Simulation summary

Calculations on Cu2CdGeS2Se2 (Fmm2) with r²SCAN yield a V/N of 21 Å³ per atom.

With PBE0, we obtain for RbHS (I4mm, tetragonal) (cell parameters taken from CsHS) a calculated E_g^dir of 4.413 eV.